- CsCl-type ThSe (110) surface, 5.1 Å film: DFT (PBEsol) work function φ 2.7 eV
- AgSn (110) surface [I4/m], 22.5 Å film: mTASK work function φ 3.9 eV
- NiFe₂Se₄ (001) surface [C2/m], 15.6 Å film: N12 work function φ 4.6 eV
- In₂Se, thin film exposing the (001) face, about 9 Å thick, with Ag for the outermost In: DFT (r2SCAN) work function φ 4.7 eV
- Pt₂Ag₅, thin film exposing the (100) face, about 9 Å thick ({310} on the underlying cubic axes), with Li for the outermost Ag: DFT (r2SCAN) work function φ 4.5 eV
- Cr₅Mn, thin film exposing the (100) face, about 13 Å thick ({100} on the underlying cubic axes): DFT-LDA (remark: doubtful: the run may have ended in a false, metastable or unconverged electronic or spin state) work function φ 3.6 eV
- NiSeS (001) surface [P2₁3], 14.2 Å film: MS-B86bl work function φ 4.8 eV
- V₂O₃ (100) surface [C2/m], 19.9 Å film: BLYP work function φ 4.6 eV; vs lab value: V2O3 (R-3c): work function 4.9 eV (photoemission spectroscopy)
- Ti₂W₂CN (100) surface [I4̄m2], 6.3 Å film: vdW-DF work function φ 3.6 eV
- BaIrIn₂ (110) surface [Cmcm], 12.3 Å film: DFT (PBEsol) work function φ 3.9 eV
- Ta₂AgAl₃ (101̄0) surface [P6₃/mmc], 4.5 Å film: hybrid DFT (HSE06) work function φ 4.4 eV
- TiMoC (112̄0) surface [R3m], 4.5 Å film: DFT (PBEsol) work function φ 3.6 eV